Relaxed structures from a DFT study of Ta on Si's site at the Si core of the basal 90° Shockley partial in SiC (P63mc)

They can include metastable forms and reference structures, such as a clean host or a free molecule. Learned potentials proposed many of the starting structures, and made any amorphous part.

The defect in the dipole's cell (C448Si447Ta, net moment 1 μB), relaxed in r2SCAN:
896
Lattice="19.5304 -20.1947 -1.4829 17.7455 20.1947 1.5496 0 0 12.3107" pbc="T T T"
C 7.012 -2.98 -0.084
Si 5.335 -2.253 -0.103
C 19.112 -17.969 -0.029
Si 20.907 -17.345 -0.032
C 20.989 -15.45 -0.009
C 15.696 -15.424 -0.007
Si 17.469 -14.801 -0.004
Si 22.78 -14.825 -0.003
C 17.503 -12.907 0.015
C 22.817 -12.92 0.023
Si 15.74 -12.276 0.018
Si 21.044 -12.285 0.021
Si 26.39 -12.311 0.045
C 10.429 -10.415 0.026
C 15.737 -10.396 0.034
C 21.053 -10.39 0.04
Si 13.964 -9.779 0.035
Si 19.273 -9.76 0.041
Si 24.62 -9.745 0.048
C 8.648 -7.953 0.005
Si 10.42 -7.357 0.038
C 31.815 -5.316 0.032
Si 6.935 -4.852 -0.033
Si 28.181 -4.566 0.041
C 33.743 -2.812 0.001
C 28.171 -2.587 0.015
Si 31.975 -2.147 -0.009
C 26.399 -10.394 0.051
C 13.94 -7.901 0.052
C 19.249 -7.863 0.059
C 24.616 -7.828 0.062
C 29.973 -7.821 0.052
Si 15.696 -7.259 0.06
Si 21.021 -7.231 0.063
Si 26.4 -7.173 0.063
C 10.411 -5.508 0.061
C 15.642 -5.375 0.084
C 20.965 -5.34 0.082
C 26.384 -5.252 0.075
Si 12.138 -4.819 0.084
Si 17.39 -4.728 0.087
Si 22.735 -4.694 0.087
C 12.082 -2.934 0.131
C 17.273 -2.835 0.109
C 22.614 -2.801 0.111
Si 15.477 -2.219 0.121
Si 20.786 -2.188 0.108
Si 26.221 -2.065 0.113
C 15.248 -0.334 0.148
C 20.56 -0.302 0.123
Si 18.756 0.322 0.12
Si 10.319 -2.407 0.155
C 25.811 -0.186 0.242
Si 13.421 0.279 0.195
Si 23.999 0.317 0.161
C 9.895 -0.574 0.451
C 8.309 -0.558 1.1
C 4.44 -2.876 1.448
Si 7.89 -2.391 1.441
C 2.936 -0.318 1.414
C 29.654 -0.19 1.377
Si 4.762 0.294 1.366
C 4.941 2.185 1.43
Si 6.779 2.769 1.438
Si 18.254 -17.333 1.513
C 23.66 -15.47 1.532
C 18.335 -15.44 1.531
Si 14.841 -14.777 1.536
Si 20.115 -14.811 1.534
Si 7.767 -7.35 1.537
C 7.78 -5.495 1.521
C 31.006 -2.758 1.542
Si 2.716 -2.213 1.452
Si 34.676 -2.185 1.534
Si 29.216 -2.041 1.524
C 34.892 -0.291 1.505
Si 36.692 0.333 1.509
Si 31.431 0.383 1.463
C 31.6 2.276 1.514
Si 33.372 2.882 1.522
C 6.821 4.678 1.494
C 28.184 4.865 1.55
Si 29.96 5.451 1.549
Si 10.429 10.443 1.544
C 15.8 12.31 1.531
C 21.1 12.284 1.534
Si 17.584 12.933 1.528
Si 22.871 12.887 1.534
Si 12.243 12.978 1.53
C 17.647 14.824 1.508
C 22.909 14.763 1.511
Si 14.102 15.486 1.507
Si 19.437 15.453 1.502
C 19.559 17.349 1.471
Si 17.815 17.996 1.474
C 14.86 -12.894 1.554
C 20.154 -12.912 1.556
C 25.49 -12.943 1.576
Si 13.095 -12.273 1.556
Si 18.386 -12.282 1.558
Si 23.714 -12.293 1.567
C 13.089 -10.406 1.57
C 18.389 -10.394 1.576
C 23.726 -10.387 1.582
Si 11.315 -9.806 1.568
Si 16.614 -9.765 1.577
Si 21.943 -9.754 1.582
Si 27.291 -9.743 1.593
C 11.302 -7.945 1.577
C 16.587 -7.875 1.596
C 21.928 -7.85 1.599
C 27.296 -7.815 1.599
Si 13.054 -7.298 1.593
Si 18.351 -7.243 1.601
Si 23.707 -7.208 1.603
Si 29.08 -7.165 1.59
C 13.018 -5.425 1.619
C 18.292 -5.355 1.622
C 23.664 -5.309 1.621
C 29.094 -5.23 1.58
Si 9.542 -4.917 1.601
Si 14.75 -4.752 1.627
Si 20.051 -4.715 1.625
Si 30.928 -4.656 1.568
Si 25.445 -4.641 1.622
C 19.928 -2.821 1.645
Si 18.12 -2.202 1.649
C 10.507 2.086 1.647
C 15.929 2.202 1.646
C 21.216 2.227 1.648
Si 12.299 2.771 1.645
Si 17.69 2.838 1.635
Si 28.22 3.017 1.553
C 12.234 4.674 1.602
C 17.609 4.727 1.607
C 22.913 4.759 1.606
Si 8.627 5.29 1.56
Si 14.016 5.333 1.601
Si 19.372 5.366 1.602
Si 24.65 5.441 1.614
C 8.636 7.222 1.554
C 13.99 7.241 1.577
C 19.336 7.258 1.58
C 24.639 7.306 1.581
C 29.957 7.32 1.564
Si 12.202 7.867 1.569
Si 17.555 7.881 1.576
Si 22.863 7.898 1.578
Si 28.185 7.924 1.569
C 12.206 9.78 1.551
C 17.549 9.772 1.556
C 22.855 9.767 1.561
Si 15.775 10.409 1.551
Si 21.087 10.398 1.555
Si 26.398 10.38 1.565
C 9.557 -3.087 1.665
C 14.648 -2.86 1.658
C 25.347 -2.739 1.651
Si 12.865 -2.26 1.679
Si 23.478 -2.166 1.657
C 17.909 -0.316 1.661
C 23.192 -0.29 1.701
Si 16.097 0.309 1.677
Si 21.397 0.332 1.669
Si 22.941 2.876 1.665
C 12.573 -0.377 1.761
C 26.51 2.335 1.766
Si 10.702 0.186 1.891
Si 26.667 0.479 1.863
Si 7.493 0.208 2.747
C 5.622 -0.359 2.876
Si 28.851 0.53 2.894
C 19.113 -17.969 3.049
Si 20.908 -17.345 3.046
Si 6.935 -4.852 3.045
C 7.012 -2.979 2.993
Si 5.335 -2.253 2.974
C 32.257 -0.263 3.012
Si 2.079 0.321 2.963
Si 34.049 0.348 3.041
C 7.686 2.106 2.967
C 2.247 2.213 2.985
Si 4.059 2.827 2.978
Si 5.932 5.335 3.034
C 14.979 14.841 3.049
C 20.291 14.807 3.045
Si 22.071 15.423 3.041
Si 16.781 15.466 3.043
C 16.901 17.363 3.019
C 20.989 -15.45 3.069
C 15.697 -15.424 3.071
Si 17.469 -14.801 3.074
Si 22.78 -14.826 3.075
C 17.503 -12.907 3.093
C 22.817 -12.92 3.1
Si 15.74 -12.276 3.095
Si 21.044 -12.285 3.099
Si 26.39 -12.312 3.123
C 10.429 -10.418 3.102
C 15.737 -10.397 3.112
C 21.053 -10.39 3.117
C 26.399 -10.394 3.128
Si 13.964 -9.779 3.112
Si 19.273 -9.76 3.118
Si 24.62 -9.745 3.125
C 8.648 -7.952 3.083
C 13.94 -7.901 3.129
C 19.249 -7.864 3.137
C 24.616 -7.829 3.139
C 29.973 -7.821 3.13
Si 10.42 -7.357 3.115
Si 15.696 -7.259 3.138
Si 21.021 -7.231 3.141
Si 26.4 -7.173 3.14
C 10.411 -5.508 3.139
C 31.816 -5.316 3.109
Si 28.182 -4.568 3.119
C 33.743 -2.812 3.078
C 28.172 -2.595 3.095
Si 31.975 -2.148 3.07
C 34.217 2.24 3.059
C 29.039 2.388 3.071
Si 9.543 2.694 3.138
Si 30.791 2.939 3.066
C 9.527 4.628 3.117
C 14.931 4.711 3.146
C 20.267 4.738 3.147
C 25.545 4.824 3.136
C 30.821 4.816 3.083
Si 11.318 5.299 3.131
Si 16.703 5.355 3.141
Si 22.02 5.384 3.145
Si 27.304 5.463 3.1
C 11.309 7.223 3.109
C 16.668 7.253 3.118
C 21.992 7.268 3.119
C 27.294 7.323 3.102
Si 9.53 7.869 3.094
Si 14.882 7.875 3.113
Si 20.215 7.885 3.116
Si 25.521 7.915 3.116
C 9.537 9.792 3.083
C 14.881 9.774 3.093
C 20.206 9.768 3.097
C 25.511 9.773 3.105
Si 13.104 10.419 3.087
Si 18.436 10.405 3.091
Si 23.737 10.387 3.098
C 13.127 12.33 3.071
C 18.458 12.3 3.07
C 23.739 12.259 3.078
Si 14.92 12.946 3.067
Si 20.234 12.919 3.068
C 15.642 -5.375 3.161
C 20.965 -5.34 3.16
C 26.383 -5.252 3.152
Si 12.138 -4.819 3.161
Si 17.389 -4.728 3.165
Si 22.735 -4.696 3.166
C 12.082 -2.934 3.208
C 17.272 -2.836 3.186
C 22.612 -2.804 3.191
Si 10.319 -2.407 3.233
Si 15.477 -2.219 3.199
Si 20.785 -2.19 3.187
Si 26.219 -2.079 3.201
C 15.247 -0.334 3.225
C 20.558 -0.306 3.203
Si 18.755 0.321 3.199
Si 24.034 0.354 3.245
C 13.239 2.171 3.197
C 18.588 2.215 3.18
C 23.86 2.253 3.18
Si 15.011 2.819 3.18
Si 20.334 2.852 3.181
Si 25.566 2.96 3.219
C 25.813 -0.235 3.338
Si 13.421 0.279 3.273
C 9.895 -0.574 3.529
C 8.309 -0.558 4.178
Si 4.762 0.294 4.444
C 4.44 -2.876 4.526
Si 7.89 -2.391 4.519
Si 2.716 -2.213 4.53
C 2.936 -0.318 4.492
C 29.652 -0.195 4.457
Si 31.43 0.381 4.543
C 4.941 2.185 4.508
Si 6.779 2.769 4.516
C 19.559 17.349 4.549
C 18.015 19.892 4.529
Si 18.256 -17.333 4.591
C 23.66 -15.47 4.609
C 18.335 -15.441 4.609
Si 14.839 -14.778 4.612
Si 20.116 -14.811 4.612
C 14.86 -12.894 4.631
C 20.154 -12.912 4.634
Si 13.094 -12.273 4.632
Si 18.386 -12.282 4.635
Si 23.714 -12.293 4.645
C 13.089 -10.407 4.647
Si 11.314 -9.808 4.644
Si 7.767 -7.35 4.615
C 7.78 -5.495 4.598
Si 30.928 -4.658 4.646
C 31.006 -2.76 4.62
Si 34.676 -2.185 4.612
Si 29.215 -2.045 4.602
C 34.892 -0.292 4.583
Si 36.692 0.333 4.587
C 31.606 2.273 4.596
Si 33.375 2.881 4.602
Si 28.176 3.01 4.618
C 6.821 4.678 4.571
C 28.182 4.863 4.626
Si 8.627 5.29 4.638
Si 29.954 5.447 4.625
C 8.636 7.222 4.632
C 29.956 7.318 4.641
Si 12.202 7.867 4.646
Si 28.182 7.919 4.644
C 12.206 9.78 4.628
C 17.549 9.772 4.634
C 22.856 9.766 4.638
Si 10.429 10.442 4.621
Si 15.775 10.409 4.628
Si 21.087 10.398 4.632
Si 26.398 10.381 4.643
C 15.8 12.31 4.609
C 21.1 12.283 4.611
Si 17.584 12.933 4.606
Si 22.871 12.888 4.612
Si 12.243 12.977 4.608
C 17.647 14.824 4.585
C 22.909 14.763 4.589
Si 14.102 15.486 4.585
Si 19.437 15.453 4.579
Si 17.815 17.996 4.552
C 25.49 -12.943 4.654
C 18.389 -10.394 4.653
C 23.726 -10.388 4.66
Si 16.614 -9.765 4.655
Si 21.943 -9.754 4.66
Si 27.291 -9.744 4.671
C 11.302 -7.946 4.654
C 16.587 -7.875 4.673
C 21.927 -7.851 4.677
C 27.296 -7.816 4.676
Si 13.053 -7.298 4.67
Si 18.351 -7.243 4.679
Si 23.706 -7.21 4.681
Si 29.08 -7.166 4.668
C 13.017 -5.425 4.696
C 18.292 -5.356 4.699
C 23.663 -5.313 4.699
C 29.094 -5.232 4.658
Si 9.542 -4.917 4.679
Si 14.75 -4.753 4.705
Si 20.05 -4.715 4.703
Si 25.443 -4.647 4.702
C 9.557 -3.087 4.743
C 14.648 -2.86 4.736
C 19.927 -2.823 4.723
C 25.343 -2.753 4.733
Si 18.119 -2.203 4.726
Si 23.48 -2.159 4.732
C 17.907 -0.317 4.739
Si 21.403 0.334 4.743
C 10.507 2.086 4.725
C 15.927 2.202 4.724
C 21.237 2.228 4.714
C 26.437 2.381 4.728
Si 12.299 2.771 4.723
Si 17.688 2.838 4.714
Si 22.976 2.873 4.717
C 12.234 4.674 4.68
C 17.607 4.727 4.685
C 22.916 4.759 4.682
Si 14.016 5.334 4.678
Si 19.371 5.367 4.681
Si 24.66 5.431 4.675
C 13.989 7.241 4.655
C 19.335 7.259 4.658
C 24.641 7.3 4.654
Si 17.554 7.882 4.654
Si 22.867 7.895 4.655
Si 12.865 -2.26 4.757
C 12.572 -0.377 4.839
C 23.196 -0.282 4.77
Si 16.096 0.309 4.755
Si 26.634 0.522 4.912
Si 10.702 0.186 4.968
Si 7.493 0.208 5.825
C 5.622 -0.359 5.954
Si 2.079 0.322 6.04
Si 28.828 0.537 5.96
C 7.686 2.106 6.045
C 19.113 -17.969 6.127
Si 20.908 -17.345 6.124
C 20.989 -15.45 6.147
C 15.697 -15.424 6.147
Si 6.935 -4.852 6.122
C 7.012 -2.979 6.071
Si 5.335 -2.253 6.052
Si 31.975 -2.149 6.148
C 32.256 -0.264 6.09
Si 34.048 0.347 6.119
C 2.247 2.214 6.062
C 34.221 2.239 6.137
C 29.021 2.392 6.133
Si 4.059 2.827 6.055
Si 30.779 2.938 6.136
Si 5.932 5.335 6.112
C 13.127 12.33 6.149
C 18.458 12.3 6.148
Si 14.92 12.946 6.145
Si 20.234 12.919 6.146
C 14.979 14.841 6.126
C 20.291 14.807 6.123
Si 22.071 15.423 6.119
Si 16.781 15.466 6.121
C 16.901 17.363 6.097
Si 17.469 -14.801 6.151
Si 22.78 -14.826 6.152
C 17.503 -12.907 6.17
C 22.817 -12.92 6.178
Si 15.74 -12.276 6.172
Si 21.044 -12.286 6.177
Si 26.39 -12.312 6.2
C 10.429 -10.417 6.18
C 15.737 -10.396 6.189
C 21.053 -10.391 6.195
C 26.4 -10.394 6.206
Si 13.964 -9.779 6.189
Si 19.273 -9.76 6.196
Si 24.62 -9.746 6.203
C 8.648 -7.951 6.16
C 13.94 -7.901 6.207
C 19.249 -7.864 6.214
C 24.616 -7.83 6.217
C 29.973 -7.822 6.208
Si 10.42 -7.356 6.193
Si 15.695 -7.259 6.215
Si 21.021 -7.232 6.219
Si 26.4 -7.175 6.218
C 10.412 -5.508 6.216
C 15.642 -5.376 6.239
C 20.965 -5.34 6.238
C 26.384 -5.256 6.23
C 31.815 -5.316 6.187
Si 12.138 -4.819 6.239
Si 17.389 -4.728 6.242
Si 22.734 -4.695 6.242
Si 28.181 -4.569 6.196
C 33.743 -2.812 6.156
C 28.171 -2.596 6.17
Si 9.543 2.694 6.216
Si 20.345 2.851 6.248
Si 25.568 2.963 6.241
C 9.527 4.628 6.195
C 14.93 4.711 6.223
C 20.269 4.738 6.222
C 25.544 4.829 6.209
C 30.818 4.815 6.159
Si 11.318 5.299 6.209
Si 16.702 5.355 6.218
Si 22.024 5.382 6.216
Si 27.303 5.462 6.173
C 11.309 7.222 6.187
C 16.668 7.253 6.196
C 21.992 7.268 6.196
C 27.295 7.324 6.18
Si 9.53 7.869 6.172
Si 14.881 7.875 6.19
Si 20.216 7.885 6.193
Si 25.52 7.912 6.189
C 9.537 9.792 6.16
C 14.881 9.774 6.17
C 20.206 9.768 6.174
C 25.511 9.772 6.182
Si 13.104 10.419 6.165
Si 18.436 10.405 6.169
Si 23.738 10.386 6.175
C 23.739 12.259 6.156
C 12.082 -2.934 6.286
C 17.272 -2.836 6.264
C 22.612 -2.802 6.266
Si 10.319 -2.407 6.311
Si 15.477 -2.219 6.276
Si 20.785 -2.189 6.263
Si 26.216 -2.073 6.271
C 15.246 -0.334 6.303
C 20.558 -0.305 6.277
Si 18.756 0.321 6.274
Si 24.032 0.36 6.318
C 13.238 2.171 6.274
C 18.594 2.215 6.254
C 23.86 2.257 6.253
Si 15.01 2.819 6.258
C 25.811 -0.228 6.402
Si 13.421 0.279 6.351
C 9.895 -0.574 6.607
C 8.309 -0.558 7.255
C 29.641 -0.192 7.529
Si 4.762 0.294 7.521
C 4.44 -2.876 7.603
Si 7.89 -2.391 7.596
Si 2.716 -2.213 7.608
C 2.936 -0.318 7.57
Si 31.424 0.382 7.617
C 4.941 2.185 7.586
Si 6.779 2.769 7.593
C 6.821 4.678 7.649
C 19.559 17.349 7.627
Si 17.815 17.996 7.63
C 18.015 19.892 7.607
Si 18.254 -17.333 7.669
C 23.66 -15.47 7.687
C 18.335 -15.44 7.687
Si 14.842 -14.776 7.689
Si 20.115 -14.811 7.689
C 14.861 -12.893 7.708
C 20.154 -12.912 7.711
C 25.49 -12.943 7.732
Si 13.096 -12.272 7.708
Si 18.386 -12.282 7.713
Si 23.714 -12.293 7.722
C 13.089 -10.406 7.724
C 18.389 -10.394 7.731
C 23.726 -10.388 7.738
Si 11.315 -9.806 7.721
Si 16.614 -9.765 7.732
Si 21.943 -9.754 7.738
Si 27.291 -9.744 7.749
C 11.302 -7.945 7.732
Si 7.767 -7.35 7.693
Si 13.054 -7.298 7.748
Si 29.08 -7.166 7.746
C 7.78 -5.495 7.676
C 29.094 -5.232 7.736
Si 30.927 -4.657 7.724
C 31.005 -2.759 7.697
Si 34.676 -2.185 7.689
Si 29.213 -2.042 7.676
C 34.892 -0.292 7.661
Si 36.692 0.333 7.664
C 31.607 2.273 7.664
Si 33.375 2.881 7.676
Si 28.178 3.012 7.682
C 28.182 4.865 7.702
Si 8.627 5.29 7.716
Si 24.661 5.432 7.74
Si 29.954 5.448 7.701
C 8.636 7.222 7.71
C 13.989 7.241 7.732
C 19.335 7.259 7.734
C 24.641 7.301 7.729
C 29.956 7.319 7.718
Si 12.202 7.867 7.724
Si 17.554 7.882 7.731
Si 22.866 7.896 7.73
Si 28.182 7.92 7.719
C 12.206 9.78 7.706
C 17.549 9.772 7.711
C 22.855 9.767 7.716
Si 10.429 10.442 7.699
Si 15.775 10.409 7.706
Si 21.087 10.398 7.71
Si 26.399 10.381 7.719
C 15.8 12.31 7.687
C 21.1 12.284 7.689
Si 17.584 12.933 7.683
Si 22.871 12.888 7.69
Si 12.243 12.977 7.686
C 17.647 14.824 7.663
C 22.909 14.764 7.666
Si 14.102 15.486 7.663
Si 19.437 15.453 7.657
C 16.587 -7.875 7.751
C 21.927 -7.851 7.755
C 27.296 -7.816 7.755
Si 18.351 -7.243 7.756
Si 23.706 -7.21 7.758
C 13.018 -5.425 7.774
C 18.292 -5.356 7.777
C 23.662 -5.313 7.775
Si 9.542 -4.917 7.757
Si 14.75 -4.752 7.782
Si 20.05 -4.715 7.78
Si 25.443 -4.647 7.777
C 9.557 -3.087 7.821
C 14.648 -2.86 7.813
C 19.927 -2.823 7.8
C 25.342 -2.753 7.804
Si 12.865 -2.26 7.835
Si 18.119 -2.203 7.803
Si 23.479 -2.159 7.806
C 17.907 -0.317 7.815
C 23.191 -0.282 7.843
Si 16.096 0.309 7.832
Si 21.401 0.334 7.817
C 10.507 2.086 7.803
C 15.927 2.202 7.8
C 21.238 2.229 7.789
C 26.438 2.381 7.758
Si 12.299 2.771 7.801
Si 17.688 2.838 7.787
Si 22.976 2.874 7.78
C 12.234 4.674 7.758
C 17.607 4.727 7.761
C 22.916 4.761 7.757
Si 14.016 5.334 7.756
Si 19.37 5.367 7.755
C 12.573 -0.377 7.917
Si 10.702 0.186 8.046
Si 26.628 0.523 7.972
Si 7.493 0.208 8.903
C 5.622 -0.359 9.031
Si 28.826 0.539 9.039
C 7.012 -2.98 9.148
Si 5.335 -2.253 9.13
Si 2.079 0.321 9.118
C 7.686 2.106 9.123
C 2.247 2.213 9.14
Si 4.059 2.827 9.133
C 19.112 -17.969 9.204
Si 20.907 -17.345 9.201
C 20.988 -15.45 9.225
C 15.696 -15.424 9.225
Si 17.469 -14.801 9.229
Si 22.78 -14.826 9.23
C 17.503 -12.907 9.248
C 8.648 -7.952 9.238
Si 6.935 -4.852 9.2
C 33.743 -2.812 9.234
C 28.17 -2.593 9.247
Si 31.974 -2.147 9.224
C 32.254 -0.263 9.165
Si 34.047 0.348 9.195
C 34.217 2.24 9.214
C 29.042 2.395 9.192
Si 30.792 2.94 9.204
C 30.822 4.817 9.234
Si 5.932 5.335 9.19
Si 27.306 5.465 9.245
Si 9.53 7.869 9.249
C 9.537 9.791 9.238
C 14.881 9.774 9.248
Si 13.104 10.419 9.242
Si 18.436 10.405 9.246
C 13.127 12.33 9.227
C 18.458 12.3 9.226
C 23.739 12.259 9.234
Si 14.92 12.946 9.223
Si 20.234 12.919 9.223
C 14.979 14.841 9.204
C 20.291 14.808 9.201
Si 22.071 15.423 9.196
Si 16.781 15.466 9.199
C 16.901 17.363 9.174
C 22.817 -12.92 9.256
Si 15.74 -12.276 9.25
Si 21.044 -12.286 9.254
Si 26.39 -12.312 9.278
C 10.43 -10.414 9.257
C 15.737 -10.396 9.268
C 21.053 -10.39 9.273
C 26.399 -10.394 9.284
Si 13.964 -9.779 9.267
Si 19.273 -9.76 9.274
Si 24.62 -9.746 9.281
C 13.94 -7.901 9.285
C 19.249 -7.864 9.292
C 24.616 -7.829 9.295
C 29.973 -7.821 9.286
Si 10.42 -7.357 9.27
Si 15.695 -7.259 9.293
Si 21.021 -7.231 9.296
Si 26.4 -7.174 9.296
C 10.411 -5.508 9.294
C 15.642 -5.375 9.317
C 20.965 -5.34 9.315
C 26.383 -5.253 9.308
C 31.815 -5.316 9.265
Si 12.138 -4.819 9.317
Si 17.389 -4.728 9.32
Si 22.734 -4.696 9.318
Si 28.181 -4.567 9.273
C 17.272 -2.835 9.342
C 22.612 -2.804 9.34
Si 20.785 -2.189 9.339
Si 26.214 -2.078 9.34
C 18.588 2.215 9.328
C 23.862 2.256 9.327
Si 9.543 2.694 9.294
Si 15.011 2.819 9.335
Si 20.334 2.852 9.315
Si 25.569 2.965 9.264
C 9.527 4.628 9.273
C 14.931 4.711 9.301
C 20.266 4.739 9.297
C 25.546 4.829 9.28
Si 11.318 5.299 9.287
Si 16.703 5.355 9.296
Si 22.019 5.385 9.287
C 11.309 7.222 9.265
C 16.668 7.253 9.273
C 21.991 7.269 9.272
C 27.294 7.325 9.258
Si 14.882 7.875 9.268
Si 20.214 7.886 9.27
Si 25.521 7.917 9.261
C 20.206 9.768 9.252
C 25.511 9.775 9.259
Si 23.737 10.387 9.252
C 12.082 -2.934 9.364
Si 10.319 -2.407 9.388
Si 15.477 -2.219 9.354
C 15.247 -0.334 9.381
C 20.556 -0.306 9.353
Si 13.421 0.279 9.428
Si 18.755 0.321 9.35
Si 24.026 0.355 9.387
C 13.239 2.171 9.352
C 25.797 -0.236 9.462
C 9.895 -0.574 9.684
C 8.309 -0.558 10.333
C 2.936 -0.318 10.647
C 29.651 -0.188 10.608
Si 4.762 0.294 10.599
Si 18.254 -17.333 10.746
C 4.44 -2.876 10.681
Si 7.89 -2.391 10.674
Si 2.716 -2.213 10.685
C 34.892 -0.291 10.737
Si 36.692 0.333 10.742
Si 31.428 0.383 10.695
C 4.941 2.185 10.663
C 26.515 2.337 10.72
C 31.6 2.276 10.745
Si 6.779 2.769 10.671
Si 28.224 3.018 10.738
C 6.821 4.678 10.727
C 17.647 14.824 10.741
C 22.909 14.763 10.744
Si 14.102 15.486 10.74
Si 19.437 15.453 10.735
C 19.559 17.349 10.704
Si 17.815 17.996 10.707
C 18.015 19.892 10.684
C 23.66 -15.47 10.765
C 18.335 -15.44 10.764
Si 14.841 -14.777 10.768
Si 20.115 -14.811 10.767
C 14.86 -12.894 10.786
C 20.154 -12.912 10.789
C 25.49 -12.943 10.809
Si 13.096 -12.272 10.788
Si 18.386 -12.282 10.791
Si 23.714 -12.293 10.8
C 13.089 -10.406 10.803
C 18.389 -10.394 10.809
C 23.726 -10.387 10.816
Si 11.315 -9.806 10.8
Si 16.614 -9.765 10.81
Si 21.943 -9.754 10.815
Si 27.291 -9.743 10.826
C 11.302 -7.945 10.81
C 16.587 -7.875 10.829
C 21.927 -7.85 10.832
C 27.296 -7.815 10.832
Si 7.767 -7.35 10.77
Si 13.053 -7.298 10.825
Si 18.351 -7.243 10.834
Si 23.707 -7.208 10.836
Si 29.08 -7.165 10.824
C 7.78 -5.495 10.754
C 29.093 -5.23 10.814
Si 9.542 -4.917 10.834
Si 30.927 -4.656 10.801
C 31.005 -2.757 10.775
Si 34.675 -2.185 10.767
Si 29.215 -2.039 10.753
Si 22.943 2.879 10.83
Si 33.372 2.881 10.756
C 12.234 4.674 10.835
C 17.609 4.727 10.839
C 22.912 4.762 10.832
C 28.187 4.867 10.776
Si 8.627 5.29 10.793
Si 14.016 5.333 10.834
Si 19.371 5.366 10.833
Si 24.65 5.447 10.798
Si 29.962 5.452 10.776
C 8.636 7.222 10.787
C 13.99 7.241 10.81
C 19.336 7.258 10.813
C 24.637 7.31 10.801
C 29.958 7.321 10.795
Si 12.202 7.867 10.802
Si 17.555 7.881 10.809
Si 22.863 7.9 10.807
Si 28.185 7.925 10.794
C 12.206 9.78 10.784
C 17.549 9.772 10.789
C 22.854 9.768 10.793
Si 10.429 10.443 10.777
Si 15.775 10.409 10.784
Si 21.086 10.399 10.787
Si 26.398 10.38 10.798
C 15.8 12.31 10.764
C 21.099 12.284 10.767
Si 17.584 12.933 10.761
Si 22.871 12.888 10.767
Si 12.243 12.978 10.763
C 13.018 -5.425 10.852
C 18.292 -5.355 10.855
C 23.663 -5.309 10.853
Si 14.75 -4.752 10.86
Si 20.051 -4.715 10.858
Si 25.445 -4.643 10.856
C 9.557 -3.087 10.899
C 14.648 -2.86 10.891
C 19.928 -2.821 10.878
C 25.345 -2.743 10.886
Si 12.865 -2.26 10.912
Si 18.12 -2.202 10.881
Si 23.477 -2.166 10.881
C 17.909 -0.316 10.894
C 23.188 -0.291 10.914
Si 16.097 0.309 10.91
Si 21.396 0.333 10.892
C 10.507 2.086 10.88
C 15.929 2.202 10.878
C 21.217 2.228 10.856
Si 12.299 2.771 10.878
Si 17.689 2.838 10.866
C 12.573 -0.377 10.994
Si 26.663 0.477 11.009
Si 10.702 0.186 11.124
Si 7.493 0.208 11.98
C 5.622 -0.359 12.109
Si 28.837 0.53 12.121
C 32.257 -0.262 12.244
Si 2.078 0.321 12.196
C 7.686 2.106 12.2
C 2.247 2.213 12.218
Si 4.059 2.827 12.211
Si 34.049 0.348 12.274
C 34.217 2.24 12.292
C 29.015 2.392 12.286
Si 30.782 2.939 12.29
C 30.818 4.816 12.314
Si 5.932 5.335 12.267
Si 27.33 5.479 12.325
C 11.309 7.223 12.342
C 27.302 7.334 12.335
Si 9.53 7.869 12.327
Si 14.882 7.875 12.346
Si 20.215 7.885 12.348
Si 25.52 7.91 12.343
C 9.537 9.792 12.316
C 14.881 9.773 12.326
C 20.206 9.767 12.33
C 25.511 9.77 12.338
Si 13.104 10.419 12.32
Si 18.436 10.405 12.324
Si 23.737 10.386 12.33
C 13.127 12.33 12.304
C 18.458 12.3 12.304
C 23.739 12.259 12.311
Si 14.92 12.946 12.3
Si 20.234 12.92 12.301
C 14.979 14.841 12.282
C 20.291 14.808 12.278
Si 22.071 15.423 12.274
Si 16.781 15.466 12.276
C 16.901 17.363 12.252
C 13.24 2.171 12.43
C 18.592 2.215 12.409
C 23.717 2.203 12.408
Si 9.543 2.694 12.371
Si 15.012 2.819 12.413
Si 20.34 2.851 12.403
Ta 25.588 2.886 12.399
C 9.527 4.628 12.35
C 14.931 4.711 12.379
C 20.269 4.737 12.377
C 25.541 4.909 12.356
Si 11.318 5.299 12.365
Si 16.704 5.355 12.374
Si 22.021 5.383 12.371
C 16.668 7.253 12.351
C 21.994 7.267 12.351
C 18.015 19.892 13.762
